DFT results

tetragonal B2PN (P-4m2) was studied in LDA (remark: doubtful: it includes the strain energy of another functional's geometry), where its enthalpy of mixing ΔH_mix from the F-43m end members BN and BP equals 540.7 meV atom⁻¹.
Within PBEsol, a neutral Fe interstitial in KFe2S3 (Cmcm) (24-atom cell) (remark: doubtful) is found to have a DOS near EF (about ±0.4 eV) of 0.655 states/eV per atom, a spin polarization around the Fermi energy of -14.79 %, a total magnetization of the cell of 2.66 Bohr magnetons and a largest atomic spin magnetic moment of 1.612 Bohr magnetons.
A neutral Cu vacancy in SrCu2Ge2 (I4/mmm) (25-atom cell, from the pure elements) was studied in PBE (remark: doubtful: it includes the strain energy of another functional's geometry), where its E_form equals 0.76 eV.
Within PBE+D3, a (010) slab of monoclinic Al5Mg (C2/m) (d_slab = 8.8 Å) is found to have a WF of 3.66 eV.
Within optB86b-vdW, a (010) slab of orthorhombic PtZrSi2 (Pmn2_1) (d_slab = 11.5 Å) (remark: doubtful: it includes the strain energy of another functional's geometry) is found to have an E_surf of 2.03 J m-2.
Se substituting for N (next to 3 In and 1 Sc) in ScIn2AlGa2N6 (Cm) (1 in 18) was studied in r2SCAN+D3(BJ), where its theoretical widest DOS gap near the Fermi level EF equals 1.530 eV and its theoretical energy gap between occupied and unoccupied states equals 0.000 eV.
Within LDA, substitutional Mn on the Si site in orthorhombic Ge2Si (F222) (-1% equibiaxial strain in (110) ∥ cubic {100}, replacing 1 in every 10) is found to have a total magnetization of the cell of 3 Bohr magnetons and a largest atomic spin magnetic moment of 3.136 Bohr magnetons.
Within LDA, a (111) slab of ferrite (Fe) (d_slab = 4.9 Å) is found to have a DOS near EF (about ±0.2 eV) of 1.187 states/eV per atom, a spin polarization around the Fermi energy of -41.19 % and a largest atomic spin magnetic moment of 2.967 Bohr magnetons.
A neutral vacant Al site (site 3 of 5) in trigonal Al5InAs6 (P3m1) (supercell of 48 atoms) was studied in LDA (remark: doubtful: the moment doesn't fit the electron count, so bands are partly filled on this k-mesh), where its theoretical widest DOS gap near the Fermi level EF equals 0.947 eV and its theoretical energy gap between occupied and unoccupied states equals 0.000 eV.
FeCo2Ni (I-4m2) was studied in EAM (force field), where its lowest optical phonon frequency at Γ (imaginary shown as negative) equals 190.2 cm-1.
A (110) slab of cubic AlPdHf (F-43m) (d_slab = 6.5 Å) was studied in PBEsol, where its theoretical VBM–CBM gap equals 0.00 eV.
monoclinic CoIrGeSi (P2_1) was studied in SevenNet-0 (machine-learned potential), where its mean atomic volume equals 13.8 Å3/atom.
A 2D form of PdTa2S6 was studied in PBE, where its WF equals 5.49 eV.
A (110) slab of cubic BSb (d_slab = 3.7 Å) was studied in RPBE, where its EA equals 3.92 eV.
A sheet of Ga2TeSe (P3m1) (1 layer) was studied in PBE+D3(BJ), where its ⟨dNN⟩ equals 2.514 angstrom, its distance between the outermost atomic planes equals 4.907 angstrom and its lattice parameter a equals 3.931 angstrom.
A (100) slab of orthorhombic CoP (Pnma) (d_slab = 5.0 Å) was studied in PBEsol, where its theoretical VBM–CBM gap equals 0.00 eV.